Crystal	Symmetry	System	Theory	Remark	ΔV/V [%]
TaP	I4₁md, No. 109	under 4 GPa	GGA-PBEsol	-	-1.741
CaZn₂Sb₂	P3̄m1, No. 164	under 1 GPa	r²SCAN	-	-1.921
calcite CaCO₃	-	under 5 GPa	r²SCAN	-	-5.435
B₂PSb	P4̄m2, No. 115	under 8 GPa	GGA-PBEsol	-	-5.284
wurtzite BP	P63mc	at 2 GPa	GGA-PBEsol	-	-1.143
hexagonal-diamond Ge	P6₃/mmc, No. 194	under 3 GPa	GGA-PBEsol	-	-4.054
ZnSiN₂	P3m1, No. 156	under 4.5 GPa	GGA-PBEsol	-	-2.293
CdAs₂	I4₁22, No. 98	under 1 GPa	GGA-PBEsol	-	-2.130
Ruddlesden-Popper Sr₂TiO₄	I4/mmm, No. 139	under 2 GPa	GGA-PBEsol	-	-1.383
hcp Sc	P63/mmc	at 4.5 GPa	GGA-PBEsol	-	-6.702
tetragonal MgF₂	-	under 6 GPa	GGA-PBEsol	-	-5.313
2H-ZnS	-	under 8 GPa	GGA-PBEsol	-	-7.872
hexagonal NbB₂	-	under 4 GPa	GGA-PBEsol	-	-1.283
NiAs-type SnCu	P6₃/mmc, No. 194	under 4 GPa	GGA-PBEsol	-	-3.849
2H-SiC	P63mc	at 3 GPa	GGA-PBEsol	-	-1.300
omega-Ti	-	under 6 GPa	GGA-PBEsol	-	-4.537
rutile-type SiO₂	-	under 2 GPa	GGA-PBEsol	-	-0.676
cristobalite-type BAsO4	I-4	at 6 GPa	r²SCAN	-	-9.007
NbSiAs	P4/nmm	at 6 GPa	GGA-PBEsol	-	-3.299
YGaN₂	P4̄m2, No. 115	under 7.5 GPa	r²SCAN	-	-4.766
LiBC	P6₃/mmc, No. 194	under 6 GPa	GGA-PBEsol	-	-4.300
hcp Cd	-	under 4 GPa	r²SCAN	doubtful: the cell's symmetry or starting geometry may have kept it from a lower structure	-8.374
cristobalite-type BPO₄	-	under 4 GPa	GGA-PBEsol	-	-6.579
Ti₂AlC MAX phase	P6₃/mmc, No. 194	under 15 GPa	GGA-PBEsol	-	-8.229
hcp Y	P63/mmc	at 4.5 GPa	GGA-PBEsol	-	-9.107
wurtzite CdS	-	under 1.5 GPa	GGA-PBEsol	-	-2.271
shandite-type Ni3Sn2S2	R-3m	at 5 GPa	GGA-PBEsol	-	-4.906
hexagonal HfB₂	-	under 2.5 GPa	GGA-PBEsol	-	-0.924
NiAs-type PtSn	P6₃/mmc, No. 194	under 2 GPa	GGA-PBEsol	-	-1.303
AlB2-type ZrB₂	-	under 10 GPa	GGA-PBEsol	-	-3.651
wurtzite CdSe	-	under 4 GPa	GGA-PBEsol	-	-6.365
KLaS2	R-3m	at 1.5 GPa	GGA-PBEsol	-	-3.413